Calculated properties

Task: estimate the r²SCAN molecular dynamics result for the recoil ejection of Ru from the surface of initially adsorbate-free Ru(0001) slab with O added at an areal density of 4.0 nm⁻² (outward kick perpendicular to the surface on the Ru atom (9 Ru-Ru plus 1 Ru-O surface bonds, 1.13 Å below the top atom), 0.76 nm² supercell at 0 K, one trajectory after 9.804 eV recoil).
Answer: kinetic energy of Ru along the surface normal at t = 13.74 fs 8.20 eV, kinetic energy of Ru along the surface normal at t = 25.51 fs 6.88 eV, kinetic energy of Ru along the surface normal at t = 40.89 fs 5.63 eV, kinetic energy of Ru along the surface normal at t = 58.16 fs 4.16 eV, kinetic energy of Ru along the surface normal at t = 76.16 fs 3.01 eV and kinetic energy of Ru along the surface normal at t = 97.16 fs 2.07 eV